BeZn4S4Se (space group R3m) by r2SCAN → hole mass (harmonic mean over directions) 0.451 m_e
In4NAs3 (space group Amm2), -2.25% biaxial strain in the (001) plane by r2SCAN → lattice constant a 4.015 Å, lattice constant b 8.096 Å, lattice constant c 11.99 Å, density 5.948 g/cm³, mean distance to the nearest neighbour 2.400 Å, shortest distance from As to its first shell of neighbours 2.541 Å
Si2SSe3 (space group Cm) by r²SCAN+D3(BJ) → formation energy -0.57 eV per atom
BeZn5S6 (space group P3m1) by HSE06 → formation energy -0.95 eV per atom